* In5GaAl2P8 (space group Amm2): GGA-PBE average electron effective mass 0.10 m_0